Simulation summary

r²SCAN run on Ni₅O₆ [C2/m] finished: maximum local magnetic moment = 1.56 μB, saturation magnetisation μ_0M_s = 0.00 T, FM stabilisation energy against the most favourable competing order = -89 meV per magnetic atom
r²SCAN run on In₃O₂Y₉ [P-3m1] (remark: the magnetic order is undecided) finished: maximum local magnetic moment = 0.16 μB, saturation magnetisation μ_0M_s = 0.11 T, spin polarization ratio at the Fermi energy (absolute value) = 15 %, FM stabilisation energy against the most favourable competing order = 3 meV per magnetic atom
r²SCAN run on CoSi₂Y₂ [C2/m] (remark: the magnetic order is undecided) finished: maximum local magnetic moment = 1.02 μB, saturation magnetisation μ_0M_s = 0.04 T, spin polarization ratio at the Fermi energy (absolute value) = 46 %
r²SCAN run on CrHgO₆Te [P312] finished: maximum local magnetic moment = 1.66 μB, saturation magnetisation μ_0M_s = 0.21 T, FM stabilisation energy against the most favourable competing order = 3 meV per magnetic atom
r²SCAN run on AlFeMg₂O₃P [P4/nmm] finished: maximum local magnetic moment = 1.95 μB, saturation magnetisation μ_0M_s = 0.00 T, spin polarization ratio at the Fermi energy (absolute value) = 0.00 %, FM stabilisation energy against the most favourable competing order = -98 meV per magnetic atom
r²SCAN run on CSc₃ [C2/m] (remark: the magnetic order is undecided) finished: maximum local magnetic moment = 0.09 μB, saturation magnetisation μ_0M_s = 0.10 T, spin polarization ratio at the Fermi energy (absolute value) = 33 %, FM stabilisation energy against the most favourable competing order = 3 meV per magnetic atom
r²SCAN run on AsNiS [P2₁3] (remark: the magnetic order is undecided) finished: maximum local magnetic moment = 0.30 μB, saturation magnetisation μ_0M_s = 0.08 T, spin polarization ratio at the Fermi energy (absolute value) = 26 %, FM stabilisation energy against the most favourable competing order = 0.0 meV per magnetic atom
r²SCAN run on SrZnMoF7 [P21/c] (remark: the magnetic order is undecided) finished: maximum local magnetic moment = 1.68 μB, saturation magnetisation μ_0M_s = 0.00 T, FM stabilisation energy against the most favourable competing order = -1 meV per magnetic atom
r²SCAN run on Tb5AgTl4 [P4/mmm] (remark: 4f moments left out; the magnetic order is undecided) finished: maximum local magnetic moment = 0.16 μB, saturation magnetisation μ_0M_s = 0.01 T, spin polarization ratio at the Fermi energy (absolute value) = 9 %, FM stabilisation energy against the most favourable competing order = 4 meV per magnetic atom
r2SCAN+U run on K2CrO3 [Cmc21] (remark: the magnetic order is undecided) finished: maximum local magnetic moment = 1.52 μB, saturation magnetisation μ_0M_s = 0.21 T, FM stabilisation energy against the most favourable competing order = 0.0 meV per magnetic atom
r²SCAN run on Li₄O₅Re [I4/m] finished: maximum local magnetic moment = 0.40 μB, saturation magnetisation μ_0M_s = 0.00 T, spin polarization ratio at the Fermi energy (absolute value) = 0.00 %, FM stabilisation energy against the most favourable competing order = -10 meV per magnetic atom
r²SCAN run on Li2ZnMnF6 [R3] (remark: the magnetic order is undecided) finished: maximum local magnetic moment = 4.19 μB, saturation magnetisation μ_0M_s = 0.00 T, FM stabilisation energy against the most favourable competing order = 0.0 meV per magnetic atom